Compound & Case & Theory & Remark & Result \\
\hline
dissociation of adsorbed CH$_2$NH into adsorbed CH$_2$N and H on Ru(10$\bar{1}$5) & - & RPBE//rev-vdW-DF2 & not checked against measurements & reaction energy for separately adsorbed reactants and products 0.05 eV \\
amorphous mixed oxide of indium, gallium and zinc in the atomic proportions 4:2:3 & In atom (bonded to 6 O; 2.53 Å from the defect) at interstitial H (charge -1; as a hydroxyl; nearest metals Zn at 2.5 Å, In at 2.5 Å, In at 2.5 Å, In at 2.7 Å and Zn at 2.9 Å) & r2SCAN & not checked against measurements; a learned potential made the glass; it may ionize in a larger cell; metals trap two of the electrons, and in HSE06 such forms are almost never as stable as charge +1; without the cell's charged background, about 0.2 eV higher per unit of positive charge; with the core hole its sign may differ & initial-state indium 1s core-electron binding energy minus its mean value in the film without defects -0.14 eV; In 1s BE shift (initial state only, same atom, defective minus pristine) 0.07 eV \\